Simulation summary

| crystal | symmetry | case | method | remark | result |
|---|---|---|---|---|---|
| ordered Hf0.5Zr0.5O2 | Pc | complex of a strontium atom occupying a hafnium lattice site and a carbon atom occupying an oxygen lattice site, ordered alloy, lowest-energy configuration for each charge state | HSE06 hybrid DFT | the supercell may bias an open shell's anisotropy; its two charges lie on unlike sites or axes; not checked against measurements | transition level above the valence band top at a hydrostatic volume change of -1.5% (-1/-2) 3.535 eV; transition level above the valence band top at a hydrostatic volume change of +1.5% (-1/-2) 3.488 eV; transition level above the valence band top at -2% biaxial strain in the (001) plane (-1/-2) 3.456 eV; transition level above the valence band top at -1% strain under uniaxial stress along [100] (-1/-2) 3.500 eV; transition level above the valence band top at +1% strain under uniaxial stress along [100] (-1/-2) 3.516 eV |
| diamond cubic Si | Fd-3m | complex of a single vacancy and a substitutional aluminum impurity, lowest-energy structure taken separately for each charge | HSE06 hybrid DFT | it may have changed its form | transition level above the valence band top at a hydrostatic volume change of -1.5% (+1/0) 0.189 eV; transition level above the valence band top at a hydrostatic volume change of +1.5% (+1/0) 0.292 eV; transition level above the valence band top at -2% biaxial strain in the (001) plane in the most favourable orientation (+1/0) 0.011 eV; transition level above the valence band top at +2% biaxial strain in the (001) plane in the most favourable orientation (+1/0) 0.097 eV; transition level above the valence band top at -1% strain under uniaxial stress along [110] in the most favourable orientation (+1/0) 0.102 eV |
| wurtzite AlN | - | complex of a germanium atom occupying an aluminum lattice site and a calcium atom occupying an aluminum lattice site, lowest-energy structure taken separately for each charge | HSE06 hybrid DFT | not checked against measurements | transition level above the valence band top at a hydrostatic volume change of -1.5% (+1/0) 0.687 eV; transition level above the valence band top at a hydrostatic volume change of +1.5% (+1/0) 0.679 eV; transition level above the valence band top at -2% biaxial strain in the (001) plane (+1/0) 0.891 eV; transition level above the valence band top at +2% biaxial strain in the (001) plane (+1/0) 0.472 eV; transition level above the valence band top at -1% strain under uniaxial stress along [100] in the most favourable orientation (+1/0) 0.726 eV; transition level above the valence band top at +1% strain under uniaxial stress along [100] in the most favourable orientation (+1/0) 0.644 eV |
| rutile SnO2 | - | complex of an antimony atom occupying a tin lattice site and a nitrogen atom occupying an oxygen lattice site, lowest-energy structure taken separately for each charge | HSE06 hybrid DFT | the supercell may bias an open shell's anisotropy; not checked against measurements | transition level above the valence band top at a hydrostatic volume change of -1.5% (+1/0) 1.758 eV; transition level above the valence band top at a hydrostatic volume change of +1.5% (+1/0) 1.775 eV; transition level above the valence band top at -2% biaxial strain in the (001) plane (+1/0) 1.768 eV; transition level above the valence band top at +2% biaxial strain in the (001) plane (+1/0) 1.771 eV; transition level above the valence band top at -1% strain under uniaxial stress along [100] (+1/0) 1.770 eV; transition level above the valence band top at +1% strain under uniaxial stress along [100] (+1/0) 1.770 eV |
| 4H-SiC | - | complex of a magnesium atom occupying a silicon lattice site and a beryllium atom occupying a silicon lattice site, lowest-energy structure taken separately for each charge | HSE06 hybrid DFT | the spin is unsure; its two charges lie on unlike sites or axes; not checked against measurements | transition level above the valence band top at a hydrostatic volume change of -1.5% (-1/-2) 1.131 eV; transition level above the valence band top at a hydrostatic volume change of +1.5% (-1/-2) 1.127 eV; transition level above the valence band top at -2% biaxial strain in the (001) plane (-1/-2) 1.079 eV; transition level above the valence band top at -1% strain under uniaxial stress along [100] in the most favourable orientation (-1/-2) 1.025 eV; transition level above the valence band top at +1% strain under uniaxial stress along [100] in the most favourable orientation (-1/-2) 1.076 eV |